DFT results

compound	symmetry	system	theory	r_min(F–Zr), charge state q = 0 [Å]	displacement of F from the lattice site in charge state 0 [Å]
monoclinic ZrO2	P21/c	F on O's site, on the 4e site with 3 Zr + 1 O neighbours at a mean 2.21 Å	hybrid DFT (HSE06)	2.14	0.11